Calculations on a neutral interstitial hydrogen atom (H_{i}) in KMo6S8 (space group #148) (30-site supercell) with r²SCAN yield a density of states within about 0.4 eV of the Fermi level of 0.537 states/eV per atom.
With HSEsol, we obtain for a (100)-oriented surface of KCuO2 (space group #63) (slab thickness = 4.5 Å) an ionization potential of 4.62 eV.